Pm3̄n Mo₃Ga(100) on a P4₁2₁2 Ti₅Si₄(001) substrate; r²SCAN+rVV10; work of separation: 5.12 J/m²; minimum interfacial distance: 2.49 Å; contact potential Vc: -0.259 eV
Pnma SrHfO₃(101) on a Fd3̄m Ge(100) substrate, coincidence cell 3; r²SCAN+rVV10; work of separation: 1.02 J/m²; minimum interfacial distance: 1.91 Å; interface dipole: -1.62 eV
Fm3̄m NaBr(110) on a Pnnm InS(010) substrate, coincidence cell 2; r²SCAN+rVV10; work of separation: 0.281 J/m²; minimum interfacial distance: 2.64 Å; interface dipole: -1.72 eV
P6/mmm HfB2(10-11) on P63/mmc PtSb(10-11), fit 3; r²SCAN+rVV10; work of separation: 2.94 J/m²; minimum interfacial distance: 2.10 Å; contact potential Vc: -0.625 eV
Fm3̄m SrS(100) on a F4̄3m GaSb(110) substrate, coincidence cell 2; r²SCAN+rVV10; work of separation: 0.412 J/m²; minimum interfacial distance: 2.47 Å; interface dipole: -1.57 eV
F4̄3m InP(110) on a F4̄3m CdS(110) substrate; r²SCAN+rVV10; work of separation: 1.40 J/m²; minimum interfacial distance: 2.52 Å; interface dipole: -0.205 eV
Fm3̄m CaS(100) on a Fm3̄m Ba₂MgWO₆(100) substrate; r²SCAN+rVV10; work of separation: 1.56 J/m²; minimum interfacial distance: 2.45 Å; interface dipole: 0.0261 eV
P6₃mc ZnO(101̄0) on a P2₁2₁2₁ ZnO₂H₂(101) substrate; r²SCAN+rVV10; work of separation: 1.35 J/m²; minimum interfacial distance: 1.60 Å; interface dipole: 0.503 eV
Mg(0001) on MgF2(110) (rutile structure); r²SCAN+rVV10 (remark: this method failed a lab check: a work of adhesion's change between two substrates); work of separation: 0.630 J/m²; adhesion work (no more than twice the surface energy of the metal): 0.629 J/m²; θc: 92.9 °
P2₁/m MoTe₂(001) on a P3̄m1 BaMg₂Sb₂(0001) substrate, coincidence cell 2; r²SCAN+rVV10 (remark: this method failed a lab check: work of separation); work of separation: 0.419 J/m²
F4̄3m InSb(110) on a F4̄3m YPtSb(110) substrate, coincidence cell 2; r²SCAN+rVV10; work of separation: 1.27 J/m²; minimum interfacial distance: 2.67 Å; interface dipole: 0.400 eV
V(110) bonded to La₂O₃(0001); r²SCAN+rVV10 (remark: this method failed a lab check: a work of adhesion's change between two substrates); work of separation: 1.99 J/m²; adhesion work (no more than twice the surface energy of the metal): 1.99 J/m²; θc: 109 °
P4₂/mnm RuO₂(110) on a P6₃/mmc Sm(0001) substrate; r²SCAN+rVV10; work of separation: 5.24 J/m²; minimum interfacial distance: 2.17 Å; contact potential Vc: 2.12 eV
Pnma GdAlO₃(100) on a P4/nmm LaOF(100) substrate; r²SCAN+rVV10; work of separation: 1.11 J/m²; minimum interfacial distance: 2.18 Å; interface dipole: 0.858 eV
Cmcm TiSi₂(010) on an I4̄2d CuAlTe₂(110) substrate; r²SCAN+rVV10 (remark: this method failed a lab check: work of separation); work of separation: 1.41 J/m²
Pnma SrHfO₃(010) on a Pnma SrZrO₃(010) substrate; r²SCAN+rVV10; work of separation: 2.99 J/m²; minimum interfacial distance: 2.07 Å; interface dipole: 1.61 eV
P6₃/mmc Ti₂AlC(0001) on a P6₃mc AlN(0001)A substrate; r²SCAN+rVV10 (remark: this method failed a lab check: work of separation); work of separation: 4.61 J/m²
Fm3̄m LaSb(100) on a P4₂/mnm ZnSb₂O₆(100) substrate; r²SCAN+rVV10 (remark: this method failed a lab check: work of separation); work of separation: 1.94 J/m²
Fm3̄m BaO(100) on an I4₁/a SrMoO₄(001) substrate; r²SCAN+rVV10; work of separation: 0.751 J/m²; minimum interfacial distance: 2.54 Å; interface dipole: -1.74 eV
Fm3̄m LiCl(100) on a Pm3̄m Mg₃NF₃(100) substrate; r²SCAN+rVV10; work of separation: 0.524 J/m²; minimum interfacial distance: 2.09 Å; interface dipole: 1.14 eV
Pna21 BeSiN2(010) on P63/mmc InSe(0001); r²SCAN+rVV10; work of separation: 0.342 J/m²; minimum interfacial distance: 2.81 Å; interface dipole: 0.547 eV
F-43m CdSe(110) on R3m GeTe(11-20); r²SCAN+rVV10; work of separation: 0.669 J/m²; minimum interfacial distance: 2.76 Å; interface dipole: -0.0452 eV
P63/mmc MoS2(0001) on P42/mnm MgF2(100), fit 2; r²SCAN+rVV10; work of separation: 0.197 J/m²; minimum interfacial distance: 3.01 Å; interface dipole: 0.0204 eV
Fm-3m Ag(100) on Cmcm Sr3Sn2O7(100); r²SCAN+rVV10 (remark: this method failed a lab check: work of separation); work of separation: 0.763 J/m²
F4̄3m SiGe(110) on a P2₁/m PbTi₃O₇(100) substrate; r²SCAN+rVV10; work of separation: 1.65 J/m²; minimum interfacial distance: 1.67 Å; interface dipole: 2.17 eV
Pm3̄m KMgF₃(110) on a F4̄3m SiGe(110) substrate, coincidence cell 2; r²SCAN+rVV10; work of separation: 0.672 J/m²; minimum interfacial distance: 1.67 Å; interface dipole: -1.66 eV
P4₂/mnm TaO₂(100) on a F4̄3m AlSb(111)A substrate, coincidence cell 2; r²SCAN+rVV10 (remark: this method failed a lab check: work of separation); work of separation: 1.41 J/m²
Pnnm FeP₂(010) on an I4̄2d CuInSe₂(101) substrate; r²SCAN+rVV10; work of separation: 0.787 J/m²; minimum interfacial distance: 2.23 Å; interface dipole: 0.325 eV
P6₃/mmc TaS₂(0001) on a Pm3̄m ScF₃(110) substrate; r²SCAN+rVV10 (remark: this method failed a lab check: work of separation); work of separation: 0.132 J/m²
Pbcm TlF(100) on Pnma CsPbBr3(010); r²SCAN+rVV10; work of separation: 0.287 J/m²; minimum interfacial distance: 3.28 Å; interface dipole: -0.352 eV
Pm3̄m MgAg(100) on a Pmc2₁ AlGaN₂(010) [wurtzite (10-10)] substrate; r²SCAN+rVV10 (remark: this method failed a lab check: work of separation); work of separation: 1.85 J/m²
Pm-3m PrMg(111) on Fm-3m Cu(111), fit 3; r²SCAN+rVV10; work of separation: 2.29 J/m²; minimum interfacial distance: 2.35 Å; contact potential Vc: -1.41 eV